DFT results

Calculations on CH3* → CH2* + H* on Pt(111) with optB88-vdW//rev-vdW-DF2 (remark: the same calculation in rev-vdW-DF2 missed its lab check) yield an intrinsic activation energy of the surface step, from the adsorbed reactant of 0.83 eV.
With transition-state theory on rev-vdW-DF2//r2SCAN+rVV10, we obtain for pentakis(dimethylamido)tantalum adsorbed on a full inhibitor layer of (dimethylamino)trimethylsilane (bound by SiMe3(NMe2) → SiC5H14N* + ½ H2; 1.9 per nm²), less one molecule per cell, on bare Ru(0001) surface (10 Pa gas pressure, 1.57 nm² cell) (remark: not checked against measurements; with estimated vibrations) a lg θeq for molecular adsorption at 250 °C, with no reactions considered of -5.4.
With ωB97M-V//ωB97X-D3(BJ), we obtain for the gas-phase dissociation MgCl(SMe) → MgCl + SMe (remark: not checked against measurements) a dissociation energy at 0 K of 3.22 eV.
Calculations on the gas-phase reaction Ti(CH3CH(CH3)O)4 → Ti(CH3CH(CH3)O)3(CH3CHO) + CH3 with rev-vdW-DF2//PBE0-D3(BJ) (remark: not checked against measurements) yield a reaction enthalpy ΔrH at T = 298 K of 328.0 kJ/mol.
With DD-PBE0 on HSE06 geometries, we obtain for the (Pt_Si–C_Si) defect complex in c-silicon (charge -1, spin 1/2, about Cs symmetry, nucleus: Si with 1 Pt at 2.34 Å and 3 Si at 2.36 to 2.41 Å, 2.34 Å from the atom with the most spin, mean of 2 alike) a Voronoi spin population of the atom of 0.046 electrons.
Calculations on the reaction [C4H9O3P]H* + MoO2Cl2 → [C4H9O3P]MoO2Cl* + HCl at a full inhibitor layer of butylphosphonic acid (bound by BuPO3H2 + OH* → PC4H10O3* + H2O; 3.4 per nm²) on amorphous TiO2 surface bearing 4.1 OH groups per nm² (10 Pa gas pressure, 1.46 nm² cell) with transition-state theory on rev-vdW-DF2//r2SCAN+rVV10 (remark: not checked against measurements; from a constrained structure, not a true saddle; one patch of a glass that a learned potential made; the products lie above the transition state; with estimated vibrations) yield an activation energy for reaction out of the adsorbed state from the Arrhenius equation at 400 °C of 0.35 eV, a common logarithm of the forward reaction rate coefficient (per second, from the adsorbed state) at 400 °C of 10.6 and a log10 of the reaction probability at 400 °C of -5.3.
With B2GP-PLYP-D3(BJ)//ωB97X-D3(BJ), we obtain for the gas-phase dissociative electron attachment e⁻ + ScCl3(NHMe2) → ScCl3⁻ + HNMe2 (remark: not checked against measurements) a 0 K thermochemical threshold energy of 0.12 eV.
With PBE0-D3(BJ)//ωB97X-D3(BJ), we obtain for O⁺ fragment ion production via e⁻ + POBr → PBr + O⁺ + 2e⁻ in the gas phase (remark: not checked against measurements) a 0 K thermochemical threshold energy of 20.03 eV.
Calculations on an N dangling bond (backed by three Ga) near the interface of Al2SiO5 on GaN(0001) (1.2 Å deep in GaN, interface 2, N-face (000-1) GaN/Al2SiO5) with HSE06 (remark: one site in one model; this method missed its lab check) yield an isotropic N-14 hyperfine coupling constant of the atom with the largest spin density, charge state 0 of 36.0 MHz.
With ωB97M-V/SMD//B3LYP-D4, we obtain for the cleavage of the Si–Ge bond by aqueous F⁻ in the SiH(OH)2-GeH3 cluster model of SiGe (1 M etchant, 3 more waters treated explicitly, associative channel) (remark: this method missed its lab check) a free energy of the pre-reaction complex with respect to the isolated reactants at 25 °C of 13.5 kJ/mol, a Gibbs energy of activation Δ‡G for TS1 measured from the isolated reactants (formation of the Si-F bond, 25 °C) of 39.2 kJ/mol, a relative Gibbs energy of intermediate 1 (adduct, 25 °C, separated reactants = 0) of 28.7 kJ/mol, a second-intermediate free energy referenced to the free reactants (bond broken, entering group bonded to the centre, 25 °C) of 0.0 kJ/mol, a ΔG(TS3, H transfer) vs. separated reactants at 25 °C of 12.0 kJ/mol and a ΔG of the product complex vs. separated reactants (25 °C) of -71.7 kJ/mol.
Calculations on thermal atomic layer deposition of Al3Ta from TaCl5 followed by AlH(CH3)2 on the Al-terminated Al3Ta(110) surface (doses: 10 Pa for 2 s then 100 Pa for 10 s, with 5 s purges) with a mean-field microkinetic model on RPBE//rev-vdW-DF2 (worse than guessing on published processes) (remark: this model missed its lab check; saturation is unsure, as dense layers rebuild the surface; growth; the amount may depend on the film's assumed reach; the co-reactant alone keeps depositing its own metal) yield a net Al atom uptake per ALD cycle at 200 °C of 7.3 atoms/nm², a net Ta atom uptake per ALD cycle at 200 °C of 2.5 atoms/nm², a net Al atom uptake per ALD cycle at 300 °C of 36 atoms/nm² and a net Ta atom uptake per ALD cycle at 300 °C of 12 atoms/nm².
With RPBE//r2SCAN+rVV10, we obtain for the reaction Ga* + 3 F* + 3 SiCl4(g) → GaCl3(g) + 3 SiFCl3(g) at the added Ga atom (originally bonded to 6 F) on GaF3(01-12) carrying one additional GaF3 formula unit (cell area 2.01 nm²) (remark: r2SCAN+rVV10 missed its lab check on which materials etch) an overall reaction energy, normalized per atom removed of -1.52 eV.
With rev-vdW-DF2, we obtain for the reaction Ru(C6H6)(chd)(g) + 1/2 Si2H6(g) → RuSi(s) + 2 C6H6(g) + 5/2 H2(g) (chd: 1,3-cyclohexadiene) (remark: this method missed its lab check, putting depositions too far uphill) an electronic contribution to the reaction energy of -2.49 eV, a reaction free energy at 200 °C with each gas at 1 bar of -4.51 eV, a reaction free energy at 300 °C with each gas at 1 bar of -4.88 eV and a reaction free energy at 400 °C with each gas at 1 bar of -5.24 eV.
With ωB97M-V//ωB97X-D3(BJ), we obtain for the gas-phase ion-pair formation e⁻ + AlMe(OEt) → Al(OEt)⁺ + CH3⁻ + e⁻ (remark: not checked against measurements) a 0 K thermochemical threshold energy of 9.93 eV.
Calculations on a free-standing (101) film of 3 cation layers cut from tetragonal (P42/nmc) ZrO2 (indexed on a 3.6 × 3.6 × 5.2 Å cell, in-plane lattice relaxed, with areas as cut, bare) with r2SCAN+rVV10 (remark: not checked against measurements) yield a parent-crystal ΔE vs. bulk monoclinic (P21/c) of 60.9 meV per cation.
Calculations on the point defect Li_In in bixbyite indium oxide (space group Ia-3) (In site, CN = 6 (O), d_avg = 2.19 Å, M = 1 μB (q = -1), 0 μB (q = -2)) with HISS (remark: one charge is never the lowest (negative U); such values missed their lab check) yield a vertical transition energy for radiative electron capture, initial charge state -1 of 0.31 eV and a vertical electron photoionization energy of the defect in charge state -2 of 2.91 eV.